DFT results

* RhBa₂H₆ (space group I4/mmm, tetragonal), (103) surface: r²SCAN E_surf 0.48 J/m²
* Al₂SbSe (space group R3m, rhombohedral): r2SCAN+D4 E_form -0.40 eV atom⁻¹
* Li2PbCdTe4 (space group Pmn21): r2SCAN+rVV10 total magnetic moment per atom 0.00 Bohr magnetons per atom
* AlP (space group P6₃cm, hexagonal): DD-RSH-CAM calculated energy by which the lowest direct gap exceeds the band gap with the DD-RSH-CAM functional 0.00 eV